DFT results

| formula | symmetry | system | theory | peak τ-scaled power factor σS²/τ at room temperature [×10¹⁰ W/(m K² s)] | peak τ-scaled power factor σS²/τ at 600 K [×10¹⁰ W/(m K² s)] | peak τ-scaled power factor σS²/τ at 900 K [×10¹⁰ W/(m K² s)] |
|---|---|---|---|---|---|---|
| Ag$_2$BaSiSe$_4$ | I222 | electron transport | HSE06 with spin–orbit coupling | 2.9 | 10 | 20 |